Computed values

- ordered Ta₀.₅Nb₀.₅CoSi (P4̄m2): PET-OMat-S (machine-learned potential) volume 14.9 Å³ per atom
- calcium ruthenium rhodium germanide (Ca₂RuRhGe₂) (P4̄m2): PET-OMat-S (machine-learned potential) shear modulus (Hill average) 38.92 GPa, Young's modulus (Hill average) 96.98 GPa, elastic constant C11 146.3 GPa, elastic constant C12 49.48 GPa, elastic constant C13 37.87 GPa, elastic constant C33 70.57 GPa
- 1T-VSe₂ (P3̄m1), ε_[0001] = -2%, uniaxial: rVV10 density of states within about 0.2 eV of the Fermi level 0.562 states/eV per atom, mean Fermi velocity 2.621 10⁵ m/s, spin polarisation near the Fermi level 14.36 %, largest spin moment on one atom 0.870 μB, energy relative to the unstrained cell 1.010 meV/atom, uniaxial stress, positive in tension -0.827 GPa
- potassium silver fluoride (KAgF₆) (R3̄m), external pressure of 1.5 GPa: r2SCAN meta-GGA static dielectric constant 4.8